Simulation summary

Compound	Space group	System	Method	Remark	Result	observed
(11-20)-oriented AgBa2LiP2 surface	No. 187	6.7 Å slab	DFT (PBEsol)	-	calculated band-gap energy 0.46 eV	-
RaBr4	No. 2	-	r2SCAN meta-GGA	-	E_form -1.63 eV atom⁻¹	-
ZnHg6CdS8	No. 111	neutral Hg monovacancy (V_Hg) (site 1 of 3), vs. pure elements, 32 atoms/cell	DFT (PBEsol)	-	defect formation enthalpy ΔH_f 2.51 eV	-
(101)-oriented Al4PtGe surface	No. 123	10.3 Å slab	BLYP	doubtful: it includes the strain energy of another functional's geometry	surface energy σ 0.60 J m⁻²	-
Ti3Ta4SiC4	P3m1	neutral Ta-on-Ti antisite (site 3 of 3), 48-atom cell, from the pure elements	PET-MAD-S 1.6 (machine-learned potential)	-	defect formation enthalpy ΔH_f 0.61 eV	-
Pd2Ca3	No. 148	neutral Ca-on-Pd antisite (Ca_Pd), 30-atom supercell	DFT (PBEsol)	-	average DOS within approximately ±0.4 eV of the Fermi level 0.505 states/eV per atom	-
GaAl2As3	P63mc	(10-10) surface, 3.5 Å film	HSE06 hybrid DFT	-	surface energy σ 0.55 J m⁻²	-
(100)-oriented SnSrLi2Se4 surface	No. 121	3.5 Å slab	HISS+SOC	-	calculated min. direct gap 3.260 eV	-
CuPdCa2P2	No. 187	Mg substitutional on Ca (Mg_Ca), substituted fraction x = 1/18	r2SCAN+SOC	-	average DOS within approximately ±0.4 eV of the Fermi level 0.196 states/eV per atom	-
CaEuPBr	P2/m	-	r2SCAN meta-GGA	-	total magnetic moment per atom 1.75 Bohr magnetons per atom	-
V2TiZrSi8	No. 1	neutral N interstitial (N_i), vs. pure elements, 36 atoms/cell	DFT (PBEsol)	-	defect formation enthalpy ΔH_f 0.31 eV	-
(001)-oriented GaNb surface	No. 141	4.9 Å slab	r2SCAN meta-GGA	-	workfunction 3.93 eV	-
Pt2YMg	-	(110)-cut slab, around 7 angstroms thick, outermost magnesium swapped out for cadmium	r2SCAN meta-GGA	-	average DOS within approximately ±0.2 eV of the Fermi level 0.255 states/eV per atom	-
CdPb2SeTe2	No. 156	-	MS1	-	m_h* (harmonic average over directions) 0.573 m₀	-
AuAg4MgCa	No. 119	-	PET-OMAD-S (machine-learned potential)	-	bulk modulus B 80 GPa	-
NbHfN2	No. 57	neutral Hf monovacancy (V_Hf), 32-atom supercell	DFT (PBEsol)	-	average DOS within approximately ±0.4 eV of the Fermi level 0.340 states/eV per atom	-
CoLiC4O4	No. 215	B substitutional on C (B_C), 25% B-doped	sX-LDA	doubtful	calculated width of the largest electronic gap close to E_F 1.809 eV	-
SnCuScS3	No. 36	-	DFT (PBEsol)	-	calculated band-gap energy 1.01 eV	-
CaSO4	No. 181	Y substitutional on Ca (Y_Ca), substituted fraction x = 1/6	r2SCAN meta-GGA	-	total spin moment per cell 1 μ_B; maximum spin magnetic moment on a single atom 0.359 μ_B	-
Al2Sr3O6	No. 139	-	PBEsol+D3(BJ)	doubtful: it includes the strain energy of another functional's geometry	E_form -3.11 eV atom⁻¹	Al2Sr3O6 (Pa-3): formation enthalpy -844.79 kcal/mol (298 K)
AgRuF6	No. 148	neutral Ru monovacancy (V_Ru), vs. pure elements, 32 atoms/cell	AM05	-	defect formation enthalpy ΔH_f 9.41 eV	-
InKGe2O6	No. 15	P substitutional on O (P_O) (site 2 of 3), substituted fraction x = 1/24	r2SCAN+D3(BJ)-ATM	-	total spin moment per cell 1 μ_B; maximum spin magnetic moment on a single atom 0.438 μ_B	-
(001)-oriented Au4La surface	No. 139	9.7 Å slab	HISS	-	workfunction 3.86 eV	-
CsAg2Cl3	Cmcm	-	DFT (PBEsol)	doubtful	m_h* (harmonic average over directions) 1.812 m₀	-
Pd9NiIn2	P4/mmm	-	DFT (PBEsol)	-	average DOS within approximately ±0.4 eV of the Fermi level 1.067 states/eV per atom	-
(010)-oriented Ga3In2P4As surface	No. 8	8.0 Å slab	DFT-LDA	doubtful: it includes the strain energy of another functional's geometry	surface energy σ 0.80 J m⁻²	-
(010)-oriented AlIn2Sb3 surface	No. 8	5.8 Å slab	DFT (PBEsol)	-	mean nearest-neighbour (NN) spacing 2.925 Å; distance between the top and bottom atomic planes of the slab 3.584 Å; minimum distance between any two atoms 2.827 Å	-
Sn2Ge2S3Se5	No. 6	ultrathin sheet, 2 layers thick	HSEsol	-	calculated band-gap energy 0.99 eV	-
(110)-oriented Ga4RhSc5 surface	No. 123	9.3 Å slab	WC	doubtful: it includes the strain energy of another functional's geometry	surface energy σ 1.46 J m⁻²	-
(11-20)-oriented BeBaPH surface	No. 156	13.9 Å slab	r2SCAN+D4	-	CBM depth below vacuum 2.05 eV	-
(010)-oriented Cu2Ca2Si surface	No. 15	11.0 Å slab	DFT-LDA	-	workfunction 3.22 eV	-
AlIn7Ba2	No. 21	Hg substitutional on In (Hg_In) (site 1 of 5), substituted fraction x = 1/21	r2SCAN+SOC	-	average DOS within approximately ±0.4 eV of the Fermi level 0.277 states/eV per atom	-